bare W(110), surface W atom (bonded to H and 10 W, and to N of the adsorbate; 0.1 Å above the adsorbate-free surface's top heavy atom) beside the adsorbed product of the step aniline → NHPh* + H* (aniline dissociates at a bond to H), coverage 0.88 per nm²
functional: r2SCAN on r2SCAN+rVV10 geometries
remark: the product may have lower forms
Bader charge on W in the ground state: 0.34 e
QTAIM charge of W in the presence of the core hole, including the hole's charge: -0.22 e